{"formula": "FrYO₂(112̄0)", "sg": "P6₃/mmc, hexagonal", "case": "d_slab = 8.9 Å", "xc": "DFT-r2SCAN", "VBM depth below vacuum [eV]": 2.74}
{"formula": "Ta2W2C3Si", "sg": "C2/m", "case": "(010) surface, 7.7 Å film", "xc": "HSE12s", "calculated VBM–CBM gap [eV]": 0.00}
{"formula": "ZnSiSbAs", "sg": "I2₁2₁2₁, orthorhombic", "xc": "DFT-HSE06", "shear modulus (VRH average) [GPa]": 39.63, "Young's modulus E in the Hill approximation [GPa]": 98.59, "isotropic Poisson ratio (VRH)": 0.244, "speed of sound (longitudinal, polycrystalline) [km/s]": 4.883, "transverse sound velocity v_t of the polycrystalline aggregate [km/s]": 2.842, "Debye temperature Θ_D from the average sound velocity [K]": 323.0}
{"formula": "Au₂Cu₂SnBi(100)", "sg": "I4mm, tetragonal", "case": "d_slab = 6.3 Å", "xc": "DFT-PBEsol", "E_surf [J/m²]": 0.89}
{"formula": "SrRuCoO₆", "sg": "P312, trigonal", "case": "neutral ruthenium interstitial, calculated in a cell of 27 atoms", "xc": "PBEsol+SOC", "remark": "doubtful: the moment doesn't fit the electron count, so bands are partly filled on this k-mesh", "net spin magnetization integrated over the cell [μB]": 2.826, "maximum local spin moment [μB]": 1.363, "maximum absolute site-resolved orbital moment m_orb [μB]": 0.036}
{"formula": "BaVS₃(110)", "sg": "C222₁, orthorhombic", "case": "d_slab = 22.9 Å", "xc": "DFT-PBEsol", "magnetic moment per atom [μB/atom]": 0.09}
{"formula": "Fe₂P₂O₇(010)", "sg": "C2/m, monoclinic", "case": "d_slab = 8.0 Å", "xc": "optB88-vdW", "maximum local spin moment [μB]": 3.634}
{"formula": "Sb₆S₂Te₇", "sg": "P1̄, triclinic", "case": "neutral antimony vacancy defect (next to 2 S and 4 Te), 30-atom host supercell, chemical potentials taken from the elemental phases", "xc": "r2SCAN+D3(BJ)", "remark": "doubtful: it includes the strain energy of another functional's geometry", "E_form [eV]": 1.19}
{"formula": "HgGeSe", "sg": "Pmn2₁, orthorhombic", "xc": "DFT-PBEsol", "mean atomic volume [A^3/atom]": 24.7}
{"formula": "Ga₆AsP₄Sb", "sg": "P1, triclinic", "xc": "DFT-PBEsol", "E_form [eV atom⁻¹]": -0.20}
{"formula": "Au₃InGaSb(001)", "sg": "P2₁/m, monoclinic", "case": "d_slab = 8.1 Å", "xc": "DFT (LDA)", "density of states within about 0.2 eV of the Fermi energy [states/eV per atom]": 0.356}
{"formula": "Ni₃Cu₄", "sg": "I4/mmm, tetragonal", "case": "neutral nickel vacancy defect (next to 8 Cu and 4 Ni), calculated in a cell of 35 atoms", "xc": "DFT-r2SCAN", "density of states within about 0.4 eV of the Fermi energy [states/eV per atom]": 0.704, "electron spin polarization in an energy window around E_F [%]": -44.61, "net spin magnetization integrated over the cell [μB]": 6.9, "maximum local spin moment [μB]": 0.675}